r2SCAN+rVV10 predicts that cation–anion codoped Pca2₁ Hf0.5Zr0.5O2 (Sc on 6.25% of cation sites, F on 3.12% of anion sites) (zero stress, single Hf15Zr15Sc2O62F2 SQS, single domain, axis 1 ∥ long axis, axis 3 ∥ P (fluorite reference)) (remark: not checked against measurements) has a piezoelectric tensor element e33 of -1.39 C m⁻², a piezoelectric tensor element e31 of -1.55 C m⁻², a piezoelectric tensor element e32 of -1.59 C m⁻², a piezoelectric tensor element e15 of -0.25 C m⁻² and a piezoelectric tensor element e24 of 0.62 C m⁻².
r2SCAN predicts that Al-doped polar orthorhombic HfO2 (Pca2₁) with Al on 12.5% of cation sites and charge-compensating vacancies on 3.12% of O sites ((001)-oriented film, ε = 0% (biaxial), one Hf28Al4O62 special quasirandom structure, monodomain, x1 along the long cell axis, x3 along P referenced to fluorite) (remark: not checked against measurements; a more distorted form of the stress-free polar phase is lower) has a piezoelectric tensor element e33 of -2.39 C m⁻², a piezoelectric tensor element e31 of -2.37 C m⁻², a piezoelectric tensor element e32 of -1.35 C m⁻², a piezoelectric tensor element e15 of -0.08 C m⁻² and a piezoelectric tensor element e24 of 0.46 C m⁻².
r2SCAN+rVV10 gives Sr-Ge co-doped wurtzite GaN with 25% Sr and 25% Ge on the cation sites (σ = 0, monodomain, single SQS configuration, Ga24Sr12Ge12N48) (remark: not checked against measurements; the gap is narrow, which makes responses unsure) a piezoelectric tensor element e33 of 0.86 C m⁻², a piezoelectric tensor element e31 of -0.21 C m⁻², a piezoelectric tensor element e15 of -0.16 C m⁻² and an effective piezoelectric stress coefficient e31,f of a clamped film of -0.53 C m⁻².
PBEsol predicts that polar orthorhombic (Pca21) HfO2 with In on 6.25% of the cation sites and compensating vacancies on 1.56% of the O sites ((111) film at 0% biaxial strain, one quasi-random Hf30In2O63 cell, single domain, axis 1 the long one and 3 along the polarization as counted from fluorite) (remark: not checked against measurements) has a piezoelectric tensor element e33 of -1.18 C m⁻², a piezoelectric tensor element e31 of -1.42 C m⁻², a piezoelectric tensor element e32 of -1.21 C m⁻², a piezoelectric tensor element e15 of -0.15 C m⁻² and a piezoelectric tensor element e24 of 0.63 C m⁻².
PBEsol gives Be-substituted wurtzite ZnO (25% cation-site substitution) ((0001) film, εxx = εyy = +1%, single SQS cell (Zn36Be12O48), single ferroelectric domain) (remark: not checked against measurements) a piezoelectric tensor element e33 of 1.25 C m⁻², a piezoelectric tensor element e31 of -0.48 C m⁻², a piezoelectric tensor element e15 of -0.37 C m⁻² and an effective piezoelectric stress coefficient e31,f of a clamped film of -1.06 C m⁻².
r2SCAN predicts that titanium-doped HfO2 in the polar Pca2_1 phase, Ti on 6.25% of cation sites ((111)-oriented film, ε = +2% (biaxial), one Hf30Ti2O64 special quasirandom structure, monodomain, x1 along the long cell axis, x3 along P referenced to fluorite) (remark: not checked against measurements) has a piezoelectric tensor element e33 of -2.04 C m⁻², a piezoelectric tensor element e31 of -4.27 C m⁻², a piezoelectric tensor element e32 of -2.28 C m⁻², a piezoelectric tensor element e15 of -0.83 C m⁻² and a piezoelectric tensor element e24 of 0.48 C m⁻².
PBEsol gives polar orthorhombic (Pca21) Hf0.5Zr0.5O2 with Ce on 6.25% of the cation sites ((001) film at +1% biaxial strain, one quasi-random Hf15Zr15Ce2O64 cell, single domain, axis 1 the long one and 3 along the polarization as counted from fluorite) (remark: not checked against measurements) a piezoelectric tensor element e33 of -1.81 C m⁻², a piezoelectric tensor element e31 of -2.04 C m⁻², a piezoelectric tensor element e32 of -1.70 C m⁻², a piezoelectric tensor element e15 of -0.34 C m⁻² and a piezoelectric tensor element e24 of 0.64 C m⁻².
PBEsol predicts that Sm-doped polar orthorhombic HfO2 (Pca2₁) with Sm on 12.5% of cation sites and charge-compensating vacancies on 3.12% of O sites (zero stress, single Hf28Sm4O62 SQS, single domain, axis 1 ∥ long axis, axis 3 ∥ P (fluorite reference)) (remark: not checked against measurements) has a piezoelectric tensor element e33 of -0.80 C m⁻², a piezoelectric tensor element e31 of -0.23 C m⁻², a piezoelectric tensor element e32 of -1.04 C m⁻², a piezoelectric tensor element e15 of 0.22 C m⁻² and a piezoelectric tensor element e24 of 0.69 C m⁻².
r2SCAN gives Ba-doped polar orthorhombic ZrO2 (Pca2₁) with Ba on 3.12% of cation sites and charge-compensating vacancies on 1.56% of O sites ((001)-oriented film, ε = +1% (biaxial), one Zr31BaO63 special quasirandom structure, monodomain, x1 along the long cell axis, x3 along P referenced to fluorite) (remark: not checked against measurements) a piezoelectric tensor element e33 of -1.75 C m⁻², a piezoelectric tensor element e31 of -2.63 C m⁻², a piezoelectric tensor element e32 of -2.21 C m⁻², a piezoelectric tensor element e15 of -0.50 C m⁻² and a piezoelectric tensor element e24 of 0.55 C m⁻².
r2SCAN gives Gd-substituted wurtzite AlN (16.7% cation-site substitution) ((0001) film, εxx = εyy = -2%, single SQS cell (Al40Gd8N48), single ferroelectric domain) (remark: not checked against measurements) a piezoelectric tensor element e33 of 1.14 C m⁻², a piezoelectric tensor element e31 of -0.73 C m⁻², a piezoelectric tensor element e15 of -0.55 C m⁻² and an effective piezoelectric stress coefficient e31,f of a clamped film of -1.14 C m⁻².
HSE06 gives wurtzite Al0.75Sc0.25N with Zn on 6.25% of the cation sites and compensating vacancies on 2.08% of the N sites (stress-free, one quasi-random Al33Sc12Zn3N47 cell, single domain) (remark: not checked against measurements) a piezoelectric tensor element e33 of 2.03 C m⁻², a piezoelectric tensor element e31 of -0.62 C m⁻², a piezoelectric tensor element e15 of -0.29 C m⁻² and an effective piezoelectric stress coefficient e31,f of a clamped film of -1.64 C m⁻².
LDA predicts that wurtzite AlN with B on 25% of the cation sites, with the dopants filling adjacent basal planes in turn (stress-free, Al36B12N48 cell, single domain) (remark: not checked against measurements) has a piezoelectric tensor element e33 of 1.49 C m⁻², a piezoelectric tensor element e31 of -0.48 C m⁻², a piezoelectric tensor element e15 of -0.42 C m⁻² and an effective piezoelectric stress coefficient e31,f of a clamped film of -0.92 C m⁻².
r2SCAN predicts that germanium-doped Hf0.5Zr0.5O2 in the polar Pca2_1 phase, Ge on 6.25% of cation sites ((001)-oriented film, ε = -3% (biaxial), one Hf15Zr15Ge2O64 special quasirandom structure, monodomain, x1 along the long cell axis, x3 along P referenced to fluorite) (remark: not checked against measurements; functionals disagree widely) has a piezoelectric tensor element e33 of -0.27 C m⁻².
HSE06 gives cation-codoped polar orthorhombic HfO2 containing Al (6.25% of cation sites) and Nb (6.25% of cation sites) (zero stress, single Hf28Al2Nb2O64 SQS, single domain, axis 1 ∥ long axis, axis 3 ∥ P (fluorite reference)) (remark: not checked against measurements) a piezoelectric tensor element e33 of -1.66 C m⁻², a piezoelectric tensor element e31 of -3.08 C m⁻², a piezoelectric tensor element e32 of -1.75 C m⁻², a piezoelectric tensor element e15 of -0.59 C m⁻² and a piezoelectric tensor element e24 of 0.58 C m⁻².
r2SCAN predicts that Sc-substituted wurtzite GaN (25% cation-site substitution) ((0001) film, εxx = εyy = +2%, single SQS cell (Ga36Sc12N48), single ferroelectric domain) (remark: not checked against measurements) has a piezoelectric tensor element e33 of 1.99 C m⁻², a piezoelectric tensor element e31 of -0.36 C m⁻², a piezoelectric tensor element e15 of -0.14 C m⁻² and an effective piezoelectric stress coefficient e31,f of a clamped film of -1.30 C m⁻².
PBEsol gives Lu-substituted wurtzite GaN (25% cation-site substitution) (σ = 0, monodomain, single SQS configuration, Ga36Lu12N48) (remark: not checked against measurements) a piezoelectric tensor element e33 of 1.48 C m⁻², a piezoelectric tensor element e31 of -0.54 C m⁻², a piezoelectric tensor element e15 of -0.28 C m⁻² and an effective piezoelectric stress coefficient e31,f of a clamped film of -1.22 C m⁻².
LDA predicts that wurtzite GaN with Ca on 16.7% of the cation sites and Hf on 16.7% of the cation sites ((0001) film at +2% biaxial strain, one quasi-random Ga32Ca8Hf8N48 cell, single domain) (remark: not checked against measurements) has a piezoelectric tensor element e33 of 2.06 C m⁻², a piezoelectric tensor element e31 of -0.43 C m⁻², a piezoelectric tensor element e15 of -0.19 C m⁻² and an effective piezoelectric stress coefficient e31,f of a clamped film of -1.62 C m⁻².
r2SCAN+rVV10 predicts that wurtzite AlN:Si with 6.25% cation-site substitution and 2.08% of cation sites vacant for charge compensation ((0001) film, εxx = εyy = 0%, single SQS cell (Al44Si3N48), single ferroelectric domain) (remark: not checked against measurements) has a piezoelectric tensor element e33 of 1.51 C m⁻², a piezoelectric tensor element e31 of -0.58 C m⁻², a piezoelectric tensor element e15 of -0.32 C m⁻² and an effective piezoelectric stress coefficient e31,f of a clamped film of -1.00 C m⁻².
HSE06 gives Gd,Sc-codoped polar orthorhombic (Pca2_1) HfO2 with Gd on 6.25% and Sc on 6.25% of the cation sites and compensating vacancies on 3.12% of the O sites (zero stress, single Hf28Gd2Sc2O62 SQS, single domain, axis 1 ∥ long axis, axis 3 ∥ P (fluorite reference)) (remark: not checked against measurements) a piezoelectric tensor element e33 of -1.02 C m⁻², a piezoelectric tensor element e31 of -1.24 C m⁻², a piezoelectric tensor element e32 of -1.21 C m⁻², a piezoelectric tensor element e15 of -0.13 C m⁻² and a piezoelectric tensor element e24 of 0.50 C m⁻².
r2SCAN predicts that In-doped polar orthorhombic Hf0.5Zr0.5O2 (Pca2₁) with In on 12.5% of cation sites and charge-compensating vacancies on 3.12% of O sites (zero stress, single Hf14Zr14In4O62 SQS, single domain, axis 1 ∥ long axis, axis 3 ∥ P (fluorite reference)) (remark: not checked against measurements; functionals disagree widely) has a piezoelectric tensor element e33 of -0.60 C m⁻².
PBEsol predicts that wurtzite Al0.67Sc0.33N:Hf with 12.5% cation-site substitution and 4.17% of cation sites vacant for charge compensation (σ = 0, monodomain, single SQS configuration, Al24Sc16Hf6N48) (remark: not checked against measurements; functionals disagree widely) has a piezoelectric tensor element e33 of 4.01 C m⁻².
r2SCAN gives wurtzite GaN with substitutional Be on 12.5% of cations, charge-compensated by N vacancies on 4.17% of the N sublattice (σ = 0, monodomain, single SQS configuration, Ga42Be6N46) (remark: not checked against measurements) a piezoelectric tensor element e33 of 0.68 C m⁻², a piezoelectric tensor element e31 of -0.39 C m⁻², a piezoelectric tensor element e15 of -0.25 C m⁻² and an effective piezoelectric stress coefficient e31,f of a clamped film of -0.56 C m⁻².
PBEsol gives Ga-substituted wurtzite AlN (8.33% cation-site substitution) (σ = 0, monodomain, single SQS configuration, Al44Ga4N48) (remark: not checked against measurements) a piezoelectric tensor element e33 of 1.49 C m⁻², a piezoelectric tensor element e31 of -0.62 C m⁻², a piezoelectric tensor element e15 of -0.35 C m⁻² and an effective piezoelectric stress coefficient e31,f of a clamped film of -1.05 C m⁻².
r2SCAN+rVV10 predicts that Zn-Si co-doped wurtzite Al0.75Sc0.25N with 2.08% Zn and 2.08% Si on the cation sites (σ = 0, monodomain, single SQS configuration, Al34Sc12SiZnN48) (remark: not checked against measurements) has a piezoelectric tensor element e33 of 2.14 C m⁻², a piezoelectric tensor element e31 of -0.70 C m⁻², a piezoelectric tensor element e15 of -0.29 C m⁻² and an effective piezoelectric stress coefficient e31,f of a clamped film of -1.78 C m⁻².